{"compound": "SnSi₃", "space_group": "#44", "system": "-1.6% uniaxial deformation along [001]", "method": "HSE", "calculated direct gap E_g,dir [eV]": 0.784, "total energy per atom referenced to zero strain [meV atom⁻¹]": 2.617, "uniaxial stress (+ tensile, − compressive) [GPa]": -2.238}